Calculated properties

gaseous ZrCl2(NMe2)2, name: dichlorobis(dimethylamido)zirconium | G0W0@ωB97X-D3(BJ)//ωB97X-D3(BJ) (remark: not checked against measurements) | binding energy of occupied level 1, counted from the highest, with levels of like energy grouped: 8.9 eV | binding energy of occupied level 2, counted from the highest, with levels of like energy grouped: 9.1 eV | binding energy of occupied level 3, counted from the highest, with levels of like energy grouped: 11.1 eV | binding energy of occupied level 4, counted from the highest, with levels of like energy grouped: 11.1 eV | binding energy of occupied level 5, counted from the highest, with levels of like energy grouped: 11.4 eV | binding energy of occupied level 6, counted from the highest, with levels of like energy grouped: 11.5 eV
gaseous ClNO, name: nitrosyl chloride | G0W0@ωB97X-D3(BJ)//ωB97X-D3(BJ) | binding energy of occupied level 1, counted from the highest, with levels of like energy grouped: 11.3 eV | binding energy of occupied level 2, counted from the highest, with levels of like energy grouped: 11.9 eV | binding energy of occupied level 3, counted from the highest, with levels of like energy grouped: 18.3 eV | binding energy of occupied level 4, counted from the highest, with levels of like energy grouped: 18.8 eV
gaseous GeOI, name: iodooxogermanium | G0W0@ωB97X-D3(BJ)//ωB97X-D3(BJ) (remark: not checked against measurements) | binding energy of occupied level 1, counted from the highest, with levels of like energy grouped: 9.7 eV | binding energy of occupied level 2, counted from the highest, with levels of like energy grouped: 10.3 eV | binding energy of occupied level 3, counted from the highest, with levels of like energy grouped: 10.6 eV | binding energy of occupied level 4, counted from the highest, with levels of like energy grouped: 11.4 eV | binding energy of occupied level 5, counted from the highest, with levels of like energy grouped: 11.6 eV | binding energy of occupied level 6, counted from the highest, with levels of like energy grouped: 11.9 eV
gaseous HfCp2Me2, name: bis(cyclopentadienyl)dimethylhafnium | G0W0@ωB97X-D3(BJ)//ωB97X-D3(BJ) (remark: not checked against measurements) | binding energy of occupied level 1, counted from the highest, with levels of like energy grouped: 8.6 eV | binding energy of occupied level 2, counted from the highest, with levels of like energy grouped: 8.8 eV | binding energy of occupied level 3, counted from the highest, with levels of like energy grouped: 9.1 eV | binding energy of occupied level 4, counted from the highest, with levels of like energy grouped: 9.5 eV | binding energy of occupied level 5, counted from the highest, with levels of like energy grouped: 12.7 eV | binding energy of occupied level 6, counted from the highest, with levels of like energy grouped: 13.0 eV
gaseous ZrCl4(PH3), name: tetrachloro(phosphine)zirconium | G0W0@ωB97X-D3(BJ)//ωB97X-D3(BJ) (remark: not checked against measurements) | binding energy of occupied level 1, counted from the highest, with levels of like energy grouped: 10.8 eV | binding energy of occupied level 2, counted from the highest, with levels of like energy grouped: 11.4 eV | binding energy of occupied level 3, counted from the highest, with levels of like energy grouped: 11.8 eV | binding energy of occupied level 4, counted from the highest, with levels of like energy grouped: 12.3 eV | binding energy of occupied level 5, counted from the highest, with levels of like energy grouped: 12.6 eV | binding energy of occupied level 6, counted from the highest, with levels of like energy grouped: 13.1 eV
gaseous SnCl3(O2CH), name: trichloro(formato)tin | G0W0@ωB97X-D3(BJ)//ωB97X-D3(BJ) | binding energy of occupied level 1, counted from the highest, with levels of like energy grouped: 12.0 eV
gaseous AlH(NiPr2), name: (diisopropylamido)hydridoaluminium | G0W0@ωB97X-D3(BJ)//ωB97X-D3(BJ) (remark: not checked against measurements) | binding energy of occupied level 1, counted from the highest, with levels of like energy grouped: 7.6 eV | binding energy of occupied level 2, counted from the highest, with levels of like energy grouped: 8.4 eV | binding energy of occupied level 3, counted from the highest, with levels of like energy grouped: 10.8 eV | binding energy of occupied level 4, counted from the highest, with levels of like energy grouped: 11.1 eV | binding energy of occupied level 5, counted from the highest, with levels of like energy grouped: 11.6 eV | binding energy of occupied level 6, counted from the highest, with levels of like energy grouped: 11.8 eV
gaseous CrOCl3, name: trichlorooxochromium | G0W0@ωB97X-D3(BJ)//ωB97X-D3(BJ) (remark: not checked against measurements) | binding energy of occupied level 1, counted from the highest, with levels of like energy grouped: 10.8 eV | binding energy of occupied level 2, counted from the highest, with levels of like energy grouped: 11.7 eV | binding energy of occupied level 3, counted from the highest, with levels of like energy grouped: 11.9 eV | binding energy of occupied level 4, counted from the highest, with levels of like energy grouped: 11.9 eV | binding energy of occupied level 5, counted from the highest, with levels of like energy grouped: 12.2 eV | binding energy of occupied level 6, counted from the highest, with levels of like energy grouped: 13.1 eV